Computed values

| Compound | System | Method | Remark | Harmonic wavenumber (intensity-weighted mean) [cm-1] |
|---|---|---|---|---|
| Q³ α-cristobalite SiO₂(101) surface (4.9 SiOH nm⁻²) | band of the umbrella of CH3 bonded to Si (3 modes per cell) at the reacting site before the step O-SiMe3* + MgCp2 → O-Mg(C5H5)* + Si(C5H5)Me3 (earlier: SiMe3(NMe2) binds at O-H and loses NMe2 as HNMe2), 1.6 nm² cell | rev-vdW-DF2 | such values missed their lab check in r2SCAN+rVV10 | 1243 |